r²SCAN ΔSCF on r²SCAN+rVV10 geometries run on clean amorphous Al2O3 surface, surface O atom (bonded to 2 Al; 3.7 Å below the adsorbate-free surface's top heavy atom) beside reacted H2O (split into OH (on Al) and H (on O)), adsorbed at an areal density of 0.90/nm² (remark: one small patch, and a learned potential made the glass; other products may be lower) finished: BE(O 1s) relative to E_vac of the surface prior to adsorption (single-line experimental calibration) = 535.55 eV, O 1s binding energy shift relative to the substrate peak = -1.32 eV, initial-state component of the O 1s binding energy shift with respect to the substrate line = -1.27 eV, final-state component of the O 1s CLS (referenced to the substrate line) = -0.05 eV
rev-vdW-DF2 run on CHCHO(ads) → HCO(ads) + CH(ads) on Ru(10-11) (remark: not checked against measurements) finished: ΔEr (each adsorbed species calculated separately) = -0.90 eV